Within DFT-r2SCAN, a vanadium atom occupying a Si lattice site in HfSiO4 (space group I4_1/amd, No. 141) is found to have a V site-projected magnetic moment inside the PAW augmentation sphere, defect charge -2 of 2.39 Bohr magnetons.

Within DFT-r2SCAN, a vanadium atom occupying an Y lattice site in rhombohedral YOF (space group R-3m, No. 166) is found to have a V site-projected magnetic moment inside the PAW augmentation sphere, defect charge +1 of 0.96 Bohr magnetons, a V site-projected magnetic moment inside the PAW augmentation sphere, defect charge 0 of 1.86 Bohr magnetons, a V site-projected magnetic moment inside the PAW augmentation sphere, defect charge -1 of 2.62 Bohr magnetons, a V site-projected magnetic moment inside the PAW augmentation sphere, defect charge -2 of 2.91 Bohr magnetons and a V site-projected magnetic moment inside the PAW augmentation sphere, defect charge -3 of 2.62 Bohr magnetons.